First-principles data

1. CuLi₅O₄, film, in (100) orientation,, thickness ≈ 10 Å, indices referred to the ordered cell: DFT-HSE06 E_vac − E_CBM 2.54 eV
2. NbAlO₄(010) surface (space group C2/c), 10.1-Å-thick slab: DFT-HSE06 E_vac − E_CBM 3.55 eV
3. GaBaLiP₂(100) surface (space group C2/m), 5.4-Å-thick slab: DFT-PBEsol E_vac − E_CBM 2.83 eV
4. HfGa₂CdO₆(101̄0) surface (space group P3̄m1), 8.9-Å-thick slab: DFT-r2SCAN E_vac − E_CBM 4.00 eV